| compound | symmetry | case | method | remark | result |
|---|---|---|---|---|---|
| HCl adsorption complex on an isolated two-dimensional WS2 single layer | - | coverage 0.72 per nm², intact | rev-vdW-DF2//r2SCAN+rVV10 | not checked against measurements | adsorption energy, negative when adsorption is favourable -0.16 eV |
| acetylacetone (enol) adsorbed on Si0.5Ge0.5(100)-(2×1), with one Cl on each dimer atom | - | coverage 0.82 per nm², intact | ωB97M-V//r2SCAN+rVV10 | not checked against measurements; one random arrangement of the alloy | adsorption energy, negative when adsorption is favourable -0.42 eV |
| a Si dangling bond (backed by two Si and one O) near the interface of HfO2 on Si(001) | - | 0.4 Å into the Si from interface 1, the upper (001) face of Si against HfO2, total charge 0, reaction: Si• + HF → Si-F + H | r2SCAN | one path at one site in one model; the released atom ends up bonded, not free; an end point may not be fully relaxed; the reactants have a lower arrangement; not checked against measurements | formation energy of the initial state from the neutral dangling bond and gas-phase HF -0.06 eV |
| otherwise H-covered (11-20) surface of 4H-SiC | - | reaction BH2* → BH* + H* (decomposition of an adsorbed fragment; the group's H moves to a surface C atom that is bonded to its site) at two bonded surface atoms (Si-BH2 and bare C), 1.07 nm² cell | transition-state theory on ωB97M-V//r2SCAN+rVV10 with a CCSD(T) cluster correction | r2SCAN+rVV10 missed its lab check on barriers; other bonds change too; the surface rearranged as it relaxed | log10 k (s⁻¹) for barrier crossing from the initial state of the path, 1100 °C 5.6; log10 k (s⁻¹) for barrier crossing from the initial state of the path, 1350 °C 6.8; log10 k (s⁻¹) for barrier crossing from the initial state of the path, 1600 °C 7.7 |
| dissociation of adsorbed Al(CH3)2ClI into adsorbed Al(CH3)2Cl and an adsorbed I atom on Al-terminated γ-TiAl(110) | - | - | harmonic transition-state theory on r2SCAN+rVV10//rev-vdW-DF2 | the same calculation in rev-vdW-DF2 missed its lab check on barriers; the slab's lower magnetic state isn't used | log10(k1/s⁻¹), forward step, T = 200 °C 6.3; log10(k1/s⁻¹), forward step, T = 300 °C 7.4; log10(k1/s⁻¹), forward step, T = 400 °C 8.2; log10 of the reverse rate coefficient in s⁻¹ per surface site at 300 °C, for unit coverages of the reacting species 5.3 |
| IGZO | P2/m | (Ga_Zn–V_O) defect complex, with its cations ordered, on the O site with 3 In + 1 Zn neighbours at a mean 2.12 Å, net spin 0 μB at charge +3 and 1 μB at charge +2 | HISS | one charge is never the lowest (negative U); the pair isn't bound at some charges; from an extrapolated curve; such barriers missed their lab check, and real ones can be far lower | electron capture barrier Eb (classical, CCD, initial charge state q = +3) 0.00 eV; nonradiative electron capture barrier in the Marcus approximation, charge state +3 before capture 0.00 eV; Marcus hole-capture barrier, q = +2 1.15 eV |
| *WOBr → *WBr + *O over W(110) | - | - | RPBE//rev-vdW-DF2 | this method puts whole depositions too far uphill | surface reaction energy ΔE, each adsorbate in its own cell -0.02 eV |
| amorphous In-Ga-Zn oxide (In:Ga:Zn = 2:3:1) | - | Ga atom (neighbours O at 1.81, 1.82 and 1.83 Å; nearest metal Ga at 2.75 Å; 1.76 Å from the defect) at an O vacancy (charge +1; the missing O was bonded to 2 Ga and 1 Zn; nearest metals Ga at 1.8 Å, Ga at 1.8 Å, Zn at 2.7 Å, Ga at 3.5 Å and Zn at 3.5 Å) | LAK on r2SCAN geometries | a learned potential made the glass; this form is never the stable one in HSE06 | atomic s spin population ρs in the PAW sphere 0.034 electrons; np↑ − np↓ within the atomic PAW sphere 0.072 electrons; local d spin magnetization in the PAW sphere 0.014 electrons |